Simulation summary

With DFT-r2SCAN, we obtain for LaNi2SnGe in P4/nmm a n(Sn 5s) per atom summed over filled states of 1.3, an EF-referenced center of mass of the occupied Sn 5s partial DOS of -7.89 eV, a n(Sn 5p) per atom summed over filled states of 2.8, an EF-referenced center of mass of the occupied Sn 5p partial DOS of -3.46 eV, a n(Ge 4s) per atom summed over filled states of 1.4 and an EF-referenced center of mass of the occupied Ge 4s partial DOS of -8.93 eV.
With DFT-r2SCAN, we obtain for Tutton salt Tl2Zn(SO4)2·6H2O a n(Tl 6s) per atom summed over filled states of 2.0, a Tl 6s-band center vs. VBM (occupied states) of -2.20 eV, a n(Tl 6p) per atom summed over filled states of 0.4, a Tl 6p-band center vs. VBM (occupied states) of -2.91 eV, a n(Zn 3d) per atom summed over filled states of 10 and a Zn 3d-band center vs. VBM (occupied states) of -3.55 eV.
Calculations on TlEuBr3 in Cmcm with r2SCAN+rVV10 yield a n(Br 4p) per atom summed over filled states of 5.4 and a Br 4p-band center vs. VBM (occupied states) of -4.55 eV.
Calculations on C5H6OS in P212121 with r2SCAN+rVV10 yield a n(S 3p) per atom summed over filled states of 3.7 and a S 3p-band center vs. VBM (occupied states) of -3.49 eV.
Calculations on Zr4Cu3Zn in P4/mmm with DFT-r2SCAN yield a n(Zr 4d) per atom summed over filled states of 3.3, an EF-referenced center of mass of the occupied Zr 4d partial DOS of -2.00 eV, a n(Cu 3d) per atom summed over filled states of 9.6, an EF-referenced center of mass of the occupied Cu 3d partial DOS of -3.37 eV, a n(Zn 3d) per atom summed over filled states of 9.9 and an EF-referenced center of mass of the occupied Zn 3d partial DOS of -7.42 eV.
With r2SCAN+rVV10, we obtain for C8H8N6O3 in P-1 a n(C 2p) per atom summed over filled states of 2.4, a C 2p-band center vs. VBM (occupied states) of -5.62 eV, a n(H 1s) per atom summed over filled states of 0.6, a H 1s-band center vs. VBM (occupied states) of -6.49 eV, a n(O 2p) per atom summed over filled states of 4.5 and an O 2p-band center vs. VBM (occupied states) of -3.17 eV.
With r2SCAN+rVV10, we obtain for C22H16F6O2S2 in P-1 a n(S 3p) per atom summed over filled states of 3.9, a S 3p-band center vs. VBM (occupied states) of -3.34 eV, a n(F 2p) per atom summed over filled states of 5.0 and a F 2p-band center vs. VBM (occupied states) of -7.04 eV.
Calculations on SrIr2B2 in Fddd with DFT-r2SCAN yield a n(Ir 5d) per atom summed over filled states of 7.9, an EF-referenced center of mass of the occupied Ir 5d partial DOS of -3.70 eV, a n(B 2p) per atom summed over filled states of 2.6 and an EF-referenced center of mass of the occupied B 2p partial DOS of -4.15 eV.